Simulation summary

Calculations on Hg$_{5}$S$_{4}$Te [R3m] with DFT-PBEsol yield an atomic volume of 27.0 Å³/atom.
Calculations on AlIrNbTi [F-43m] with HISS (remark: not the ground state) yield a calculated band-gap energy of 0.00 eV.
With DFT-PBEsol, we obtain for Al$_{5}$AsSb$_{4}$ [I-4m2] an E$_{form}$ of -0.16 eV/atom.
With LAK, we obtain for HfNb$_{2}$Ru$_{3}$ [P4/mmm] an E$_{form}$ of -0.47 eV/atom.
Calculations on TaV4W [F-43m] with HSE03 yield an electronic DOS in a window of about ±0.2 eV centered on the Fermi energy of 0.235 states/eV per atom.
Calculations on Li$_{2}$O$_{4}$SiSr [I-42m] with OFR2 yield an E$_{form}$ of -2.70 eV/atom.
Calculations on Ga3P2As [Imm2] (on the lattice of Al3P2As) with DFT-r2SCAN yield a calculated minimum direct band gap of 1.738 eV.
With DFT-r2SCAN, we obtain for Zr2MoCN [C2] (remark: doubtful) an electron-phonon resistivity at 300 K of 85.2 uOhm cm.
Calculations on K3SbSe3 [R3m] with DFT-PBEsol yield a static ε$_{r}$ of 9.0.
Calculations on HfK$_{2}$Se$_{4}$Sn [P2/m] (shear strain of +2.25% between the [100] and [010] directions) with DFT-r2SCAN (remark: without LO-TO splitting) yield an ω$_{max}$(Γ) of 184 1/cm.
Calculations on Bi$_{4}$GeHg$_{2}$Sn [I-4] with DFT (LDA) (remark: doubtful: it includes the strain energy of another functional's geometry) yield an E$_{form}$ of 0.18 eV/atom.
With r2SCAN+SOC, we obtain for Ti3Te5Se [R3] an electronic DOS in a window of about ±0.2 eV centered on the Fermi energy of 0.409 states/eV per atom.
With DFT (LDA), we obtain for CdF$_{6}$Si [R-3] (+2% biaxial strain parallel to (10-10), zero out-of-plane strain) an energy difference ΔE with respect to the unstrained lattice of 3.068 meV/atom and a ⟨σ$_{∥}$⟩ (tension positive) of 1.959 GPa.
Calculations on IrO$_{3}$Pb$_{2}$ [Immm] with vdW-DF-cx yield an electronic DOS in a window of about ±0.2 eV centered on the Fermi energy of 0.292 states/eV per atom.
Calculations on Rh$_{2}$Ta [Cmmm] ((001) plane strained biaxially by +1.6%) with DFT-r2SCAN yield an atomic volume of 15.1 Å³/atom.
Calculations on TiCuAl2 [I-4m2] with DFT-PBEsol yield a bulk modulus of 120 GPa.